First-principles data

In5P2AsSb2 in Imm2 / PBEsol / Debye characteristic temperature from elastic data: 234.2 K
monoclinic Ba2GeTe4 in P21/m, #11 / r2SCAN / Debye characteristic temperature from elastic data: 138.9 K
orthorhombic Pt2GeBi in Pbcm, #57 / PBEsol / Debye characteristic temperature from elastic data: 183.0 K
tetragonal Ag2NaCl3 in I4/mmm, #139 / PBEsol / Debye characteristic temperature from elastic data: 192.2 K
tetragonal AuCsS2 in P4/mbm, #127 / PBEsol / Debye characteristic temperature from elastic data: 161.7 K
monoclinic Cd2Si2Sb3As in C2, #5 / HSE06 / Debye characteristic temperature from elastic data: 254.1 K
tetragonal CdZnSr4Ge4O2S12 in P-4, #81 / HSE06 / Debye characteristic temperature from elastic data: 278.2 K
trigonal PtSn3Te8 in P-3m1, #164 / MACE-MPA-0 (machine-learned potential) / Debye characteristic temperature from elastic data: 112.5 K
tetragonal NaCsPo in P4/nmm, #129 / PBEsol / Debye characteristic temperature from elastic data: 115.5 K
tetragonal Sn3GaOs8W4 in I4/mmm, #139 / PET-OMAD-S (machine-learned potential) / Debye characteristic temperature from elastic data: 322.4 K
orthorhombic Pd2SrAs3P in Imm2, #44 / r2SCAN / Debye characteristic temperature from elastic data: 229.5 K
orthorhombic Ga5As3Se3 in Pmm2, #25 / HISS / Debye characteristic temperature from elastic data: 293.5 K
tetragonal Ni4Co4Ti in I4/mmm, #139 / EAM (force field) / Debye characteristic temperature from elastic data: 416.4 K
tetragonal Sc2AgLiSe4 in I-4, #82 / PBEsol / Debye characteristic temperature from elastic data: 152.4 K
SnGe4STe2Se2 in Pm / PET-OMat-S (machine-learned potential) / Debye characteristic temperature from elastic data: 180.8 K
tetragonal Ni2Ta5Ti in P-4m2, #115 / HSE06 / Debye characteristic temperature from elastic data: 360.1 K
orthorhombic WHfMn2O8 in Cmmm, #65 / PBEsol (remark: not the ground state) / Debye characteristic temperature from elastic data: 474.7 K
CsKPdH6 in F-43m / WC / Debye characteristic temperature from elastic data: 172.1 K
monoclinic ZnCa3Sr in Cm, #8 / PBEsol / Debye characteristic temperature from elastic data: 179.3 K
monoclinic In2MgSr3 in P2/m, #10 / r2SCAN / Debye characteristic temperature from elastic data: 208.2 K
orthorhombic ZnHf3O in Cmcm, #63 / MACE-MPA-0 (machine-learned potential) / Debye characteristic temperature from elastic data: 299.9 K
monoclinic Au2Ag7 in C2/m, #12 / PET-OMat-S (machine-learned potential) / Debye characteristic temperature from elastic data: 173.7 K
trigonal Ag4Y4TeSe7 in P3m1, #156 / MACE-MPA-0 (machine-learned potential) / Debye characteristic temperature from elastic data: 175.1 K
monoclinic Bi2Ba2O2Te3 in C2/m, #12 / PBEsol / Debye characteristic temperature from elastic data: 182.5 K
orthorhombic AlZr3N in Cmcm, #63 / PBEsol / Debye characteristic temperature from elastic data: 500.0 K
monoclinic RbCsH2Br3Cl in C2, #5 / HSE06 / Debye characteristic temperature from elastic data: 123.9 K
orthorhombic FeRuLa2Si4 in Amm2, #38 / r2SCAN / Debye characteristic temperature from elastic data: 436.0 K
monoclinic Ag5Pt7 in C2/m, #12 / PBEsol / Debye characteristic temperature from elastic data: 268.3 K
triclinic Al4Ag5CuCo4 in P-1, #2 / EAM (force field) / Debye characteristic temperature from elastic data: 322.5 K
Ca3Au4Ge2 in C2/m / PBEsol / Debye characteristic temperature from elastic data: 215.8 K
orthorhombic SnPbCd2K4 in Amm2, #38 / PET-OMAD-S (machine-learned potential) / Debye characteristic temperature from elastic data: 137.6 K
tetragonal ZnAgPS4 in I-4, #82 / PBEsol / Debye characteristic temperature from elastic data: 261.8 K